1. TiSi2 in #70, freestanding 0.58-nm-diameter nanowire oriented along the [100] direction, bulk lattice parameters ordered a < b < c, periodic unit Ti3Si6 with 9 atoms, at 300 K, I ∥ wire axis: PBEsol on rescaled r2SCAN geometries (remark: not checked against measurements; partly reconstructed from the ideal cut) ballistic conductance for a Fermi level shift of -0.2 eV 0.882 G₀, ballistic conductance for a Fermi level shift of -0.1 eV 0.928 G₀, ballistic conductance for a Fermi level shift of +0.1 eV 1.38 G₀, ballistic conductance for a Fermi level shift of +0.2 eV 1.64 G₀
2. gaseous Ta(NH2)4⁻, singlet, anion of: tetraamidotantalum: ωB97X-D3(BJ) (remark: the ion is at best metastable) Hirshfeld charge of the tantalum atom 0.13 e, sum of Hirshfeld atomic charges within each amido ligand -0.28 e
3. a-SiO2 with a surface OH coverage of 4.1 per nm², inhibitor layer of HCOOH (bound by HCOOH + OH* → CHO2* + H2O), simulation cell cross-section 1.45 nm²: HSE06-D3(BJ)//r2SCAN+rVV10 (remark: r2SCAN+rVV10 missed its lab check on layers' densities and losses; one patch of a glass that a learned potential made; the full layer is unfavourable at 200 °C and 100 Pa; the slab has a lower form) incremental reaction energy per molecule from 3.4 to 4.1 molecules per nm² 0.49 eV
4. O-covered TiN(111) (1 ML O in the sites the next N layer would occupy), 1/3 of the O carrying H, reaction Ru(tmm)(CO)3 → Ru(tmm)(CO)2* + CO (Ru(tmm)(CO)3 = tricarbonyl(trimethylenemethane)ruthenium) at a full inhibitor layer of trimethoxy(propyl)silane (bound by Si(nPr)(OMe)3 + H* → SiC5H13O2* + CH4O; 1.8 per nm²), simulation cell cross-section 1.62 nm²: r2SCAN+rVV10 (remark: not checked against measurements; the separated products may be too high) reaction energy from the separated reactants to the separated products 1.42 eV
5. gaseous CH2tBu, name: neopentyl radical: ωB97X-D3(BJ) Hirshfeld charge of the CH2 group 0.00 e, Hirshfeld partial atomic charge on the carbon without a bonded hydrogen neighbour -0.02 e, charge on each CH3 unit by Hirshfeld partitioning 0.01 e, Hirshfeld spin population on the CH2 group 0.85, Hirshfeld spin population on the C atom not bonded to H 0.05, lowest integrated Hirshfeld spin density on a single CH3 group 0.02
6. amorphous In-Ga-Zn oxide (In:Ga:Zn = 4:2:3), O atom (of a hydroxyl; neighbours Zn at 2.02 Å (which has 3 O), Zn at 2.06 Å (5 O), In at 2.29 Å (5 O); H at 0.978 Å; 0.98 Å from the defect) at interstitial H (charge -1; as a hydroxyl; nearest metals Zn at 2.3 Å, Zn at 2.3 Å, Zn at 2.5 Å, In at 2.7 Å and In at 3.1 Å): LAK ΔSCF on r2SCAN geometries (remark: a learned potential made the glass; it may ionize in a larger cell; metals trap two of the electrons, and in HSE06 such forms are almost never as stable as charge +1; without the cell's charged background, about 0.2 eV higher per unit of positive charge) ΔBE(O 1s) relative to the O mean in the defect-free film 1.51 eV
7. the gas-phase ion-pair formation e⁻ + GaMe2(dmae) → GaMe(dmae)⁺ + CH3⁻ + e⁻, dmae: 2-dimethylaminoethoxo: B2GP-PLYP-D3(BJ)//ωB97X-D3(BJ) (remark: not checked against measurements) reaction threshold energy from thermochemistry at 0 K 8.35 eV
8. B2 CaCd in Pm-3m: DFT-r2SCAN lattice constant a 3.818 Å; vs measured: a = 3.83 Å (bcc)
9. macedonite (PbTiO3), point defect P_{Ti}: DD-RSH-CAM (remark: this method missed its lab check) highest thermodynamically stable charge state 1 e, minimum stable charge state -1 e
10. (0001) surface of wurtzite CoO bearing 5.7 bridging OH groups per square nanometre, representing cobalt native oxide, reaction [C2H3O2]* + HfCl4 → Cl* + [C2H3O2]HfCl3* at a full inhibitor layer of acetic acid (bound by AcOH + OH* → C2H3O2* + H2O; 5.7 per nm²), 1.40 nm² surface unit cell, gas-phase pressure of 10 Pa: transition-state theory on rev-vdW-DF2//r2SCAN+rVV10 (remark: not checked against measurements; a higher saddle may lie on the way; an unconfirmed saddle; this method nearly closes the oxide's gap; with estimated vibrations) Arrhenius activation energy Ea with the adsorbed state as initial state, T = 250 °C 0.40 eV, log10 of the first-order rate constant for reaction of the adsorbed species, in s⁻¹, at 250 °C 9.3, log10 of the forward turnover frequency in s⁻¹ at 250 °C, neglecting the reverse reaction -2.4
11. amorphous InGaZnO4 quenched at 270 K/ps, nearest metal to an H on metal at an O vacancy holding two H (charge 0): DFT-r2SCAN (remark: such values missed their lab check; a learned potential made the glass; some sites include a lasting rearrangement of the glass) maximum magnitude of C_Q(⁷¹Ga) over 8 such Ga sites 40.6 MHz, 1σ scatter in the magnitude of C_Q(⁷¹Ga) over 8 sites occupied by Ga 11.6 MHz
12. the reaction CH4* → CH3* + H* on Cu(111): rev-vdW-DF2 (remark: this method missed its lab check) Ea from the adsorbed reactant 1.53 eV, saddle-point energy with respect to the gaseous reactant 1.41 eV
13. bare Mo(110) slab, reaction [C4H10O3P]* + Mo(PhEt)2 → [C4H10O3P]Mo(PhEt)* + PhEt (Mo(PhEt)2 = bis(ethylbenzene)molybdenum) at a full inhibitor layer of butylphosphonic acid (bound by BuPO3H2 → PC4H10O3* + ½ H2; 5.9 per nm²), simulation cell cross-section 1.54 nm²: r2SCAN+rVV10 (remark: not checked against measurements; a structure isn't fully relaxed; from a constrained structure, not a true saddle) apparent barrier (transition state vs. separated reactants) 7.22 eV, activation barrier from the adsorbed state 7.73 eV
14. a-HfO2 with a surface OH coverage of 6.7 per nm², reaction [C5H7O2]* + Ru(tmm)(CO)3 → [C5H7O2]Ru(tmm)(CO)2* + CO (Ru(tmm)(CO)3 = tricarbonyl(trimethylenemethane)ruthenium) at a full inhibitor layer of acetylacetone (enol) (bound by Hacac + OH* → C5H7O2* + H2O; 3.3 per nm²), less one molecule per cell,, 1.19 nm² surface unit cell, gas-phase pressure of 10 Pa: transition-state theory on rev-vdW-DF2//r2SCAN+rVV10 (remark: not checked against measurements; one patch of a glass that a learned potential made; with estimated vibrations) activation energy from the local Arrhenius slope for gaseous product desorption at 250 °C 0.10 eV, log10 k in s⁻¹ for the product desorption step at 250 °C 12.9
15. the gas-phase dissociative electron attachment e⁻ + HfCl3(OCH2CF3) → HfCl3 + OCH2CF3⁻: B2GP-PLYP-D3(BJ)//ωB97X-D3(BJ) (remark: not checked against measurements) reaction threshold energy from thermochemistry at 0 K 3.01 eV
16. wurtzite GaN, point defect As_{N}, charge state 0, defect concentration 1×10²⁰ cm⁻³, orientational average: HSE06 (partly with r2SCAN force constants) + T-matrix and Boltzmann transport (remark: the same calculation in r2SCAN missed its lab check) relative reduction in κph (300 K) 47 %, increase in thermal resistivity at 300 K 3.7 m K/kW